Computed values

transition-state theory on optB88-vdW//r²SCAN+rVV10 predicts that the reaction Ru(dmbd)(CO)3 → Ru(dmbd)(CO)2* + CO (Ru(dmbd)(CO)3 = tricarbonyl(2,3-dimethylbutadiene)ruthenium) at a full inhibitor layer of trimethoxy(propyl)silane (bound by Si(nPr)(OMe)3 + H* → SiC5H13O2* + CH4O; 2.8 per nm²), less one molecule per cell, on amorphous SiO2 with 4.1 OH per 100 Å² of surface (1.45 nm² slab cell, gas phase at 10 Pa) (remark: not checked against measurements; from a constrained structure, not a true saddle; one patch of a glass that a learned potential made; the products lie above the transition state; the slab has a lower form; with estimated vibrations) has a log10(k/s⁻¹) from the adsorbed state at 250 °C of -9.8.